We ran r²SCAN-L on Ca1 Cr1 Rh2 in P4/mmm, no. 123 and found that its formation energy is -0.15 eV/atom.